HSE gives orthorhombic cesium lead tribromide in Pnma (-0.8% axial strain in the [001] direction) a calculated energy band gap of 3.73 eV.